DFT results

| formula | case | functional | remark | result |
|---|---|---|---|---|
| O diffusing outward at the Ir(100) surface | 1.7 O atoms/nm², from the most stable subsurface site within 2.15 Å of the surface to the most stable surface site | RPBE on rescaled rev-vdW-DF2 geometries | the same calculation in rev-vdW-DF2 missed its lab check; the real surface reconstructs, unlike this one | overall energy barrier without zero-point correction 0.06 eV |
| ScF3(100) at its fivefold site | ligand transfer F* + AlCl(CH3)2 → CH3* + AlFCl(CH3), which hands CH3 to a top Sc atom (originally bonded to 5 F; already with 1 CH3 in place of as many F), 1.62 nm² cell | ωB97M-V//r²SCAN+rVV10 | r2SCAN+rVV10 missed its lab check on barriers; a higher saddle may lie on the way; a lower path may exist; other bonds change too; the product has a lower form | overall activation energy with desorption included, taken as the largest climb from any state to a later one 4.20 eV |
| H diffusion into the Si-terminated hexagonal MoSi2(10-11) surface | most weakly bound atom of a 9.8 atoms/nm² H adlayer (7 per cell), the rest remaining adsorbed, from its most stable subsurface site within 2.15 Å of the surface to its most stable site at a depth of 2.15–4.3 Å | BEEF-vdW on rescaled rev-vdW-DF2 geometries | not checked against measurements | overall energy barrier without zero-point correction 0.55 eV |
| outward hopping of N at the Al termination of Al3Ti(110) | 1.4 N atoms/nm², from the most stable subsurface site within 2.15 Å of the surface to the most stable surface site | r²SCAN+rVV10 on rescaled rev-vdW-DF2 geometries | not checked against measurements | overall energy barrier without zero-point correction 1.08 eV |
| fluorinated α-Al2O3(0001), with 5.1 terminal F and 5.1 bridging F per nm² | etch step *AlF2 + *O + HF(g) + HF(g) → *AlF2-F + *O-H + HF(g) (HF splitting its H-F bond over AlF2 and O, with a second HF as the proton's relay), 1.37 nm² cell | HSE06-D3(BJ)//r²SCAN+rVV10 | not checked against measurements; a barrierless path may exist; a better way to the gas may need less; a higher saddle may lie on the way; other bonds change too; the molecule first splits at other atoms; the saddle covers only a later part of the step | effective barrier (largest energy rise from an earlier to a later state along the pathway, including desorption) 1.12 eV |
| hydroxylated β-Ga2O3(010) with 5.8 terminal and 5.8 bridging OH/nm² | reaction OH* + H2O2 → OOH* + H2O (surface group's replacement), slab model with a 1.37 nm² lateral cell | r²SCAN+rVV10 | not checked against measurements; the path ends above the lowest product, and the step's own rise may be far lower | overall reaction barrier, maximum energy rise from any state to a subsequent state, including product desorption 1.44 eV |
| out-diffusion of O toward the Al-terminated γ-TiAl(110) surface | indices of the four-atom cell, the most weakly bound atom of an adsorbed layer of 10.2 O atoms/nm² (7 per cell), with the others left on the surface, from its most stable site up to 2.15 Å deep to that on the surface | rev-vdW-DF2 | not checked against measurements; metastable, as a structure with another adatom moved lies lower; a lower minimum on the inner side makes the barrier from there higher; the saddle leads to a state with another adatom moved | overall energy barrier without zero-point correction 0.61 eV; ZPE correction to the activation energy -0.03 eV; rate prefactor ν at 300 °C 8e+12 s⁻¹ |
| penetration of atomic nitrogen into the aluminum-terminated (110) surface of Al3Ta | most weakly bound N adatom at a coverage of 4.3 atoms/nm² (3 per cell), the rest remaining adsorbed, from its most stable surface site to its most stable subsurface site within 2.15 Å of the surface | RPBE on rescaled rev-vdW-DF2 geometries | not checked against measurements | overall energy barrier without zero-point correction 1.13 eV |
| outward H migration at the mixed Si/Ti termination of C54-TiSi2(131) | axes a < b < c, the most weakly bound atom of an adsorbed layer of 9.5 H atoms/nm² (7 per cell), with the others left on the surface, from its most stable site 2.15 to 4.3 Å deep to that up to 2.15 Å deep | r²SCAN+rVV10 on rescaled rev-vdW-DF2 geometries | not checked against measurements | overall energy barrier without zero-point correction 0.51 eV |
| 4H-SiC(0001) with every top Si atom capped by one OH | reaction O-H* + Ti(NMe2)4 → O-Ti(NMe2)3* + HNMe2 (first ligand exchange), slab model with a 0.98 nm² lateral cell | r²SCAN+rVV10 | this method missed its lab check on barriers; includes a rearrangement after desorption; on the hexagonally stacked one of this polytype's two terraces | overall reaction barrier, maximum energy rise from any state to a subsequent state, including product desorption 0.19 eV |
| inward diffusion of N at the Si-terminated tetragonal WSi2(112) surface | the most weakly bound atom of an adsorbed layer of 4.8 N atoms/nm² (4 per cell), with the others left on the surface, from its most stable site on the surface to that up to 2.15 Å deep | BEEF-vdW on rescaled rev-vdW-DF2 geometries | not checked against measurements; the saddle leads to a state with a displaced host atom | overall energy barrier without zero-point correction 1.94 eV |
| P diffusing outward at the Cu(100) surface | P at 1.7 atoms/nm², initial state the most stable site 2.15–4.3 Å beneath the surface, final state the most stable surface site | RPBE on rescaled rev-vdW-DF2 geometries | not checked against measurements; the saddle leads to a state with a displaced host atom | overall energy barrier without zero-point correction 0.17 eV |